According to PBEsol, Al on Ag's site at the 1/2⟨110⟩ edge dislocation in Ag (Fm-3m, No. 225) (1/2⟨110⟩(111) slip system, dislocation line along ⟨112⟩, one defect every 9.9 Å along the dislocation) has a distance from Al to its nearest atom (in the bulk) of 2.84 Å and a Löwdin charge of Al (in the bulk) of -1.12 e.